Simulation summary

crystal; symmetry; theory; result
triclinic disilver dimolybdate; -; DFT-r2SCAN; "effective mass of electrons at an angle of 4° to [1−10] 1.0 m0; effective mass of electrons at an angle of 18° to [110] 6.5 m0; electron effective mass in a direction tilted 2 degrees from the perpendicular to the ab plane 25 m0"
PuNaK2O5; Immm, orthorhombic; DFT-r2SCAN; "m_e*[100] 1.9 m0; conduction-band effective mass along b 8.3 m0"
K2Hg2Te2Se; C2/m; r²SCAN+rVV10; "conduction-band effective mass along b 0.16 m0; effective mass of electrons normal to the (100) plane 0.22 m0; conduction-band effective mass along c 2.4 m0"
C18H20O2; P-1; r²SCAN+rVV10; "effective mass of electrons at an angle of 3° to the crystallographic b axis 2.9 m0; electron effective mass in a direction tilted 6 degrees from the perpendicular to the ab plane 18 m0"
Li3Sc2P3O12; P21/c, monoclinic; DFT-r2SCAN; "conduction-band effective mass along b 14 m0; m_e*[100] 29 m0; electron effective mass perpendicular to the ab plane 43 m0"
AlY3O6; Cmc21, orthorhombic; DFT-r2SCAN; "m_e*[100] 0.62 m0; conduction-band effective mass along b 1.1 m0; conduction-band effective mass along c 1.8 m0"
MoMg2Li3O6; C2/m, monoclinic; r²SCAN+U; "m_e*[100] 1.9 m0; electron effective mass perpendicular to the ab plane 23 m0; conduction-band effective mass along b 38 m0"
PuMg2N3; Pnma, orthorhombic; DFT-r2SCAN; conduction-band effective mass along b 2.6 m0
FeYBa2O5; P21/c, monoclinic; r²SCAN+U; electron effective mass in a direction tilted 14 degrees from the perpendicular to the ab plane 42 m0
AgIn3P2Se2; P-4m2; r²SCAN+rVV10; "in-plane electron effective mass m*_ab 0.069 m0; conduction-band effective mass along c 0.090 m0"
CsWH2F8; P-1; r²SCAN+U; "electron effective mass m_e* at 15° from a 16 m0; m_e* at 17° from the (010) plane normal 38 m0"
PbBa4Cl10; R-3m, rhombohedral; r²SCAN+rVV10; in-plane electron effective mass m*_ab 1.5 m0
VCoCa2O6; P21/m, monoclinic; r²SCAN+U; "conduction-band effective mass along b 2.6 m0; [101]-direction electron mass 2.7 m0; [10−1]-direction electron mass 5.6 m0"
HoSCl; Pmmn, orthorhombic; r²SCAN+rVV10; "m_e*[100] 0.47 m0; conduction-band effective mass along c 0.79 m0; conduction-band effective mass along b 1.6 m0"
La2SrGeN4; Cmcm, orthorhombic; DFT-r2SCAN; "m_e*[100] 0.23 m0; conduction-band effective mass along c 0.68 m0; conduction-band effective mass along b 1.1 m0"
Co3CuTl2F12; P1, triclinic; r²SCAN+U; effective mass of electrons at an angle of 10° to the crystallographic b axis 40 m0
dialuminum triselenide; Cc, monoclinic; DFT-r2SCAN; "electron effective mass perpendicular to the ab plane 0.21 m0; conduction-band effective mass along b 0.29 m0; m_e*[100] 0.29 m0"
ordered Ba2Ge0.5Si0.5S4; Pmc21, orthorhombic; r²SCAN+rVV10; "m_e*[100] 0.36 m0; conduction-band effective mass along b 1.2 m0; conduction-band effective mass along c 4.7 m0"
SmBrClF; R3m, rhombohedral; r²SCAN+rVV10; "in-plane electron effective mass m*_ab 0.77 m0; conduction-band effective mass along c 2.4 m0"
CsPaOSe2; P21/m; r²SCAN+rVV10; "conduction-band effective mass along b 25 m0; electron effective mass m_e* at 7° from c 40 m0"
PaScS4; C2/m, monoclinic; r²SCAN+rVV10; "conduction-band effective mass along b 2.0 m0; conduction-band effective mass along c 3.8 m0"
Bi3LuO4Cl4; Amm2, orthorhombic; r²SCAN+rVV10; "conduction-band effective mass along b 0.31 m0; m_e*[100] 0.31 m0; conduction-band effective mass along c 0.48 m0"
KTaP2O8; P-3, trigonal; DFT-r2SCAN; in-plane electron effective mass m*_ab 1.9 m0
MnTlBr3; Pnma, orthorhombic; r²SCAN+U+rVV10; "conduction-band effective mass along b 0.36 m0; m_e*[100] 0.51 m0; conduction-band effective mass along c 13 m0"